DFT results

* Al-terminated θ-CuAl2(110) with one adsorbed Ti atom per cell, cut with its top layer 1.35 Å above the next (Al) layer, termination variant 1, 163 Å² surface cell: DFT (r2SCAN) (remark: not checked against measurements) k∥-conserving fraction of electron reflection 0.69, probability of electron reflection into another band 0.29
* single H atom adsorbed on the fcc Ir(111) surface in each periodic cell, surface area per cell: 102 Å²: DFT (r2SCAN) (remark: not checked against measurements) k∥-conserving fraction of electron reflection 0.85, probability of electron reflection into another band 0.42
* Ru adatom on bcc Mo(211), one per surface cell, surface area per cell: 146 Å²: DFT (r2SCAN) (remark: not checked against measurements) k∥-conserving fraction of electron reflection 0.69, probability of electron reflection into another band 0.28
* hexagonal close-packed Ru(11-20) with randomly deposited, annealed Cl at an areal density of 3.8 atoms/nm², sample-averaged (N = 2), 80 Å² surface area per cell: DFT (r2SCAN) (remark: not checked against measurements; the samples are probably one ordered structure) k∥-conserving fraction of electron reflection 0.67, probability of electron reflection into another band 0.49
* (100) surface of CsCl-type NiAl with one N atom per periodic cell adsorbed on its terminating Al plane, surface area per cell: 131 Å²: DFT (r2SCAN) (remark: not checked against measurements) k∥-conserving fraction of electron reflection 0.68, probability of electron reflection into another band 0.07